| Crystal | Symmetry | System | Theory | Result |
|---|---|---|---|---|
| L10 AuCu | - | - | DFT-LDA | lowest optical phonon frequency at Γ (imaginary shown as negative) 150.6 cm⁻¹ |
| NaYRuH6 | F-43m | (111)-plane biaxial strain: -0.8% | r²SCAN | lowest optical phonon frequency at Γ (imaginary shown as negative) 169.2 cm⁻¹; ⟨ε∞⟩ 4.918; directionally averaged long-wavelength refractive index 2.218; birefringence (ne − no) -0.002 |
| BaMnGa2Ge | P4/mmm | (100)-plane biaxial strain: +1.2% | GGA-PBEsol | lowest optical phonon frequency at Γ (imaginary shown as negative) 98.01 cm⁻¹ |
| Sn2As2STe4 | P-3m1 | - | r²SCAN+rVV10 | lowest optical phonon frequency at Γ (imaginary shown as negative) -49.36 cm⁻¹ |
| Cu3PSe4 | P-43m | (001)-plane biaxial strain: +0.5% | GGA-PBEsol | lowest optical phonon frequency at Γ (imaginary shown as negative) 58.19 cm⁻¹ |
| Ca2CdSeO6 | R3 | lattice fixed to that of Ca2CdTeO6 | r²SCAN+D3(BJ)-ATM | lowest optical phonon frequency at Γ (imaginary shown as negative) 108.8 cm⁻¹; ⟨ε∞⟩ 4.207; directionally averaged long-wavelength refractive index 2.051 |
| Cd3ZnS3Te | P3m1 | (0001)-plane biaxial strain: +1.5% | r²SCAN | lowest optical phonon frequency at Γ (imaginary shown as negative) 24.90 cm⁻¹ |
| K4H2ClBr | P2/m | at p = 6 GPa | r²SCAN | lowest optical phonon frequency at Γ (imaginary shown as negative) 45.71 cm⁻¹ |
| L12 Pt3Sn | Pm-3m | (001)-plane biaxial strain: +2% | HSE | lowest optical phonon frequency at Γ (imaginary shown as negative) 76.84 cm⁻¹ |
| BaPt2P4 | Immm | - | HSE | lowest optical phonon frequency at Γ (imaginary shown as negative) 58.11 cm⁻¹ |
| V2WMo | Fm-3m | at 1.5 GPa | HSEsol | lowest optical phonon frequency at Γ (imaginary shown as negative) 193.0 cm⁻¹ |
| CsMgSbBr6 | P312 | at p = 1.5 GPa | HSE | lowest optical phonon frequency at Γ (imaginary shown as negative) 10.33 cm⁻¹ |
| Ba2TaS2Se2 | I4/mmm | - | GGA-PBEsol | lowest optical phonon frequency at Γ (imaginary shown as negative) 61.00 cm⁻¹; e-ph resistivity at room temperature (I ∥ ab) 57.21 μΩ·cm; phonon contribution to the c-axis resistivity at room temperature 88.98 μΩ·cm; λep 0.330; average distance an electron travels between collisions at room temperature 5.010 nm |
| LaYRhNi | Amm2 | - | GGA-PBEsol | lowest optical phonon frequency at Γ (imaginary shown as negative) 79.57 cm⁻¹ |
| Au2AgZn | P4/mmm | - | GGA-PBEsol | lowest optical phonon frequency at Γ (imaginary shown as negative) 67.27 cm⁻¹; e-ph resistivity at room temperature (I ∥ ab) 4.516 μΩ·cm; phonon contribution to the c-axis resistivity at room temperature 5.441 μΩ·cm; λep 0.294; average distance an electron travels between collisions at room temperature 19.50 nm |
| Sn2SSeTe2 | P3m1 | - | HSE06+D3(BJ) | lowest optical phonon frequency at Γ (imaginary shown as negative) 30.65 cm⁻¹ |
| HfZrMo2Ge2 | I4mm | - | HISS | lowest optical phonon frequency at Γ (imaginary shown as negative) 109.9 cm⁻¹ |
| ZrTiGeS6 | P3m1 | - | r²SCAN+rVV10 | lowest optical phonon frequency at Γ (imaginary shown as negative) 27.05 cm⁻¹ |
| Bi2O2S | Pnnm | - | BEEF-vdW | lowest optical phonon frequency at Γ (imaginary shown as negative) 21.60 cm⁻¹ |
| Ta2W3Ru4 | P-3m1 | - | GGA-PBEsol | lowest optical phonon frequency at Γ (imaginary shown as negative) 55.84 cm⁻¹ |
| Sr3TiAl2O9 | P-3m1 | (0001)-plane biaxial strain: +1% | r²SCAN | lowest optical phonon frequency at Γ (imaginary shown as negative) 130.6 cm⁻¹ |
| NbCuAg | P63/mmc | - | HSE | lowest optical phonon frequency at Γ (imaginary shown as negative) 82.56 cm⁻¹ |
| CdBe4S2Se3 | Imm2 | - | r²SCAN | lowest optical phonon frequency at Γ (imaginary shown as negative) 49.87 cm⁻¹ |
| V3Cr | Immm | - | HSE | lowest optical phonon frequency at Γ (imaginary shown as negative) 230.3 cm⁻¹ |
| MoPt5 | P-62m | - | EAM (force field) | lowest optical phonon frequency at Γ (imaginary shown as negative) 58.78 cm⁻¹ |
| Cr3Si-type V3Pt | - | - | HISS | lowest optical phonon frequency at Γ (imaginary shown as negative) 47.86 cm⁻¹ |
| HfTiSe2Te2 | P2/m | +2% uniaxial strain along [010] | r²SCAN+D3(BJ) | lowest optical phonon frequency at Γ (imaginary shown as negative) -90.79 cm⁻¹ |
| In3Ga5P2As6 | R3m | at 2 GPa | GGA-PBEsol | lowest optical phonon frequency at Γ (imaginary shown as negative) 25.16 cm⁻¹ |
| PbBi2S4 | R-3m | - | rVV10 | lowest optical phonon frequency at Γ (imaginary shown as negative) 30.67 cm⁻¹ |
| ZrGeS3Te | P3m1 | lattice fixed to that of ZrSnS3Te | rVV10 | lowest optical phonon frequency at Γ (imaginary shown as negative) 20.71 cm⁻¹ |
| In2O3 | P63/mmc | at p = 6 GPa | BLYP | lowest optical phonon frequency at Γ (imaginary shown as negative) 28.36 cm⁻¹ |
| SnPtGe | F-43m | - | SOGGA | lowest optical phonon frequency at Γ (imaginary shown as negative) 143.6 cm⁻¹ |